We ran r2SCAN on monoclinic CoP<sub>2</sub> (space group P2<sub>1</sub>/c, monoclinic) (300 K) and found that its median mean free path of heat carriers is 78 nm, its median v<sub>g</sub> of heat-carrying phonons is 4.3 km/s and its median lifetime of heat-carrying phonons is 20 ps.
When monoclinic NaHoP<sub>2</sub>O<sub>7</sub> (space group P2<sub>1</sub>/c, monoclinic) (300 K) is calculated with r2SCAN, the median mean free path of heat carriers is 9.6 nm, the median v<sub>g</sub> of heat-carrying phonons is 2.3 km/s and the median lifetime of heat-carrying phonons is 4.3 ps.
We ran r2SCAN+U on orthorhombic zinc cobalt tin oxide ZnCoSnO₄ (space group Imma, no. 74) (absolute temperature 600 K) and found that its median mean free path of heat carriers is 73 nm, its median v<sub>g</sub> of heat-carrying phonons is 3.3 km/s and its median lifetime of heat-carrying phonons is 19 ps.
We ran r2SCAN on La4O4Se3 (space group Amm2) (at 600 K) and found that its median mean free path of heat carriers is 11 nm, its median v<sub>g</sub> of heat-carrying phonons is 2.3 km/s and its median lifetime of heat-carrying phonons is 5.0 ps.
When cubic MgSc<sub>2</sub>S<sub>4</sub> (space group Fd-3m, cubic) (600 K) is calculated with r2SCAN, the median mean free path of heat carriers is 56 nm, the median v<sub>g</sub> of heat-carrying phonons is 3.2 km/s and the median lifetime of heat-carrying phonons is 12 ps.
We ran r2SCAN on C-type Gd<sub>2</sub>O<sub>3</sub> (600 K) and found that its median mean free path of heat carriers is 57 nm, its median v<sub>g</sub> of heat-carrying phonons is 2.6 km/s and its median lifetime of heat-carrying phonons is 20 ps.
When monoclinic PrHo<sub>3</sub>S<sub>6</sub> (space group P2<sub>1</sub>/m, monoclinic) (300 K) is calculated with r2SCAN, the median mean free path of heat carriers is 40 nm, the median v<sub>g</sub> of heat-carrying phonons is 2.2 km/s and the median lifetime of heat-carrying phonons is 18 ps.
We ran r2SCAN on SrBi2O6 (space group P-31m) (at 600 K) and found that its median mean free path of heat carriers is 18 nm, its median v<sub>g</sub> of heat-carrying phonons is 2.2 km/s and its median lifetime of heat-carrying phonons is 7.4 ps.